Calculations on KBaTaReO6 (space group F-43m) with HSE06 hybrid DFT yield a largest local moment of 1.38 Bohr magnetons, a magnetic polarization J of 0.00 T and a magnetic energy difference ΔE = E_other − EFM (lowest-energy other order) of -131 meV per magnetic atom. With r2SCAN meta-GGA, we obtain for CrAgAl2 (space group P-3m1) (remark: the magnetic order is undecided) a largest local moment of 2.81 Bohr magnetons, a magnetic polarization J of 0.00 T and an abs(P(EF)) of 0.00 %.